Q: What does DFT-r2SCAN give for orthorhombic SrCa$_2$Au$_2$ (space group Cmc2$_1$)?
A: The average partial charge on strontium by Bader partitioning is 1.32 e, the average partial charge on calcium by Bader partitioning is 1.31 e and the average partial charge on gold by Bader partitioning is -1.97 e.

Task: estimate the DFT-r2SCAN result for monoclinic Ti$_2$NiSb (space group P2$_1$/m).
Answer: average partial charge on titanium by Bader partitioning 1.31 e, average partial charge on nickel by Bader partitioning -1.39 e and average partial charge on antimony by Bader partitioning -1.23 e

Task: estimate the r²SCAN+rVV10 result for rhombohedral CsK$_2$Au$_3$P$_2$ (space group R$\bar{3}$m).
Answer: average partial charge on cesium by Bader partitioning 0.75 e, average partial charge on potassium by Bader partitioning 0.79 e, average partial charge on gold by Bader partitioning -0.36 e and average partial charge on phosphorus by Bader partitioning -0.63 e

Q: What does DFT-r2SCAN give for trigonal K$_3$InC$_{12}$O$_{12}$F$_{18}$ (space group P$\bar{3}$)?
A: The average partial charge on potassium by Bader partitioning is 0.92 e, the average partial charge on indium by Bader partitioning is 2.07 e, the average partial charge on carbon by Bader partitioning is 1.86 e, the average partial charge on oxygen by Bader partitioning is -1.25 e and the average partial charge on fluorine by Bader partitioning is -0.67 e.

Q: What does DFT-r2SCAN give for tetragonal Ca$_2$Cu$_7$Al (space group P$\bar{4}$m2)?
A: The average partial charge on calcium by Bader partitioning is 1.40 e, the average partial charge on copper by Bader partitioning is -0.58 e and the average partial charge on aluminum by Bader partitioning is 1.23 e.

Task: estimate the DFT-r2SCAN result for tetragonal CaPdAl$_5$ (space group P4/mmm).
Answer: average partial charge on calcium by Bader partitioning 1.15 e, average partial charge on palladium by Bader partitioning -3.71 e and average partial charge on aluminum by Bader partitioning 0.51 e

Task: estimate the DFT-r2SCAN result for hexagonal Y$_2$Cu$_3$Ga$_6$ (space group P$\bar{6}$2m).
Answer: average partial charge on yttrium by Bader partitioning 1.72 e, average partial charge on copper by Bader partitioning -0.75 e and average partial charge on gallium by Bader partitioning -0.20 e

Q: What does DFT-r2SCAN give for tetragonal Zr$_5$Fe$_2$Pd (space group I4/mcm)?
A: The average partial charge on zirconium by Bader partitioning is 1.08 e, the average partial charge on iron by Bader partitioning is -1.72 e and the average partial charge on palladium by Bader partitioning is -1.93 e.

Task: estimate the r²SCAN+rVV10 result for monoclinic BaLaAs$_2$Se$_6$ (space group P2$_1$/c).
Answer: average partial charge on barium by Bader partitioning 1.46 e, average partial charge on lanthanum by Bader partitioning 1.84 e, average partial charge on arsenic by Bader partitioning 0.60 e and average partial charge on selenium by Bader partitioning -0.75 e

Q: What does r²SCAN+rVV10 give for orthorhombic Ag(HF$_2$)$_2$ (space group Fddd)?
A: The average partial charge on silver by Bader partitioning is 1.33 e, the average partial charge on hydrogen by Bader partitioning is 0.74 e and the average partial charge on fluorine by Bader partitioning is -0.70 e.

Task: estimate the DFT-r2SCAN result for tetragonal CaCu$_4$In$_8$ (space group I4/mmm).
Answer: average partial charge on calcium by Bader partitioning 1.35 e, average partial charge on copper by Bader partitioning -0.24 e and average partial charge on indium by Bader partitioning -0.05 e

Q: What does r²SCAN+rVV10 give for PaPo2 (space group Immm)?
A: The average partial charge on protactinium by Bader partitioning is 1.59 e and the average partial charge on polonium by Bader partitioning is -0.80 e.

Task: estimate the DFT-r2SCAN result for orthorhombic LaAgSn$_2$ (space group Cmcm).
Answer: average partial charge on lanthanum by Bader partitioning 1.46 e, average partial charge on silver by Bader partitioning -0.38 e and average partial charge on tin by Bader partitioning -0.54 e

Task: estimate the DFT-r2SCAN result for hexagonal ZrRh$_6$Ge$_4$ (space group P$\bar{6}$m2).
Answer: average partial charge on zirconium by Bader partitioning 1.78 e, average partial charge on rhodium by Bader partitioning -0.50 e and average partial charge on germanium by Bader partitioning 0.30 e

Task: estimate the DFT-r2SCAN result for YPb3 (space group Pm-3m).
Answer: average partial charge on yttrium by Bader partitioning 1.55 e and average partial charge on lead by Bader partitioning -0.52 e

Q: What does DFT-r2SCAN give for monoclinic KRhHfS$_3$ (space group P2$_1$/m)?
A: The average partial charge on potassium by Bader partitioning is 0.83 e, the average partial charge on rhodium by Bader partitioning is 0.11 e, the average partial charge on hafnium by Bader partitioning is 2.17 e and the average partial charge on sulfur by Bader partitioning is -1.04 e.